Simulation summary

compound	symmetry	system	theory	remark	E_surf [J/m2]	experiment
Zr4MnCu	P4/mcc	(110) surface	DFT-r2SCAN	-	1.9	-
omega-zirconium	-	(10-12) face	DFT-r2SCAN	-	1.9	Zr (α (hcp), P63/mmc): mean surface energy = 1.9 J/m²
Co7NiSi16	Fm-3m	(111) face, spin-paired calculation	DFT-r2SCAN	-	1.7	-
Ga2Hf3Ta	Fmm2	(010) face	DFT-r2SCAN	-	2.5	-
Hf3O10Sr4	I4/mmm	(110) face	DFT-r2SCAN	-	1.2	-
MgO6Sr2Te	C2/m	(100) face	DFT-r2SCAN	may be polar	1.4	-
orthorhombic perovskite strontium zirconate	Pnma	(100) face	DFT-r2SCAN	-	1.3	-
Ga9Ru5Sm2	I4/mmm	(114) face	DFT-r2SCAN	-	1.6	-
AgLaNb2O7	P4/mmm	(201) face	DFT-r2SCAN	-	0.8	-
SbPS4	P-1	(013) surface	r²SCAN+rVV10	-	0.1	-
SrAl2As2O7	R32	(10-14) surface	DFT-r2SCAN	-	0.9	-
K2Ag2SnSe4	P2/c	(010) surface	r²SCAN+rVV10	-	0.4	-
F6Mn2Sr	Pnma	(201) face	r²SCAN+U	-	0.6	-
VFeSb	P63/mmc	(10-13) surface	DFT-r2SCAN	-	0.8	-
Co3Li3O16Ti6	P21	(100) face	DFT-r2SCAN	-	1.0	-
Al3NZr5	P63/mcm	(0001) face	DFT-r2SCAN	-	1.9	-